Calculated properties

ωB97M-V/SMD//B3LYP-D4 with no outer waters run on [Ba(C4H5O6)(H2O)8]⁺ cation in water, tricapped trigonal prismatic, singlet, ligand bound by 1 carboxyl O, protonated at alcohol O ×2 and carboxyl O; ligand, in any protonation state: L-tartrate finished: Ba partial atomic charge (IAO) = 1.81 e, q_IAO(L-tartrate) = -0.90 e, mean IAO partial charge on the H₂O ligands = 0.01 e, IAO partial charge of the most positively charged hydrogen atom = 0.429 e